Fr<sub>2</sub>NaAsBr<sub>6</sub> (Fm-3m), P atom occupying an As lattice site (PAs), site fraction 1/4 by PET-MAD-S 1.6 (machine-learned potential) => energy of substitution 0.88 eV